Simulation summary

compound  space group  case  theory  remark  adsorption energy per N atom relative to ½ N<sub>2</sub> (negative = bound, no ZPE) [eV]
cubic Ir  Fm-3m, No. 225  free-standing (100) slab, 0.77 nm thick,, 4 atomic layers, with 6.7 N atoms/nm² adsorbed in an ordered layer on the top face  RPBE on rescaled r²SCAN geometries  not checked against measurements  0.23
cubic AlNi  Pm-3m, No. 221  free-standing (110) slab, 1.82 nm thick,, 9 atomic layers, with 8.6 N atoms/nm² adsorbed in an ordered layer on the top face  RPBE on rescaled r²SCAN geometries  not checked against measurements  0.65
cubic AlRu  Pm-3m, No. 221  free-standing (100) slab, 1.04 nm thick,, 7 atomic layers, both faces Al-terminated, with 5.6 N atoms/nm² adsorbed in an ordered layer on the top face  DFT (r2SCAN)  not checked against measurements  -0.06
cubic Mo  Im-3m, No. 229  free-standing (100) slab, 0.63 nm thick,, 4 atomic layers, with 10.1 N atoms/nm² adsorbed in an ordered layer on the top face  RPBE on rescaled r²SCAN geometries  not checked against measurements  -1.36
cubic Rh  Fm-3m, No. 225  free-standing (100) slab, 1.14 nm thick,, 6 atomic layers, with 6.9 N atoms/nm² adsorbed in an ordered layer on the top face  DFT (r2SCAN)  not checked against measurements  -0.56